MgGa4O7 [C2/c] (at 1.5 GPa) was studied in DD-r2SCANH, where its calculated energy gap equals 6.3 eV.
Fr3HBr2 [P-3m1] was studied in r2SCAN+D3(BJ)-ATM, where its calculated energy gap equals 3.0 eV.
Within HSEsol, HfZrSi2O8 [I-4] (-2.4% biaxial strain in the (001) plane) is found to have a calculated energy gap of 6.2 eV.
Cd3BiBr2Cl [Pm] was studied in HSE06 hybrid DFT, where its calculated energy gap equals 0.7 eV.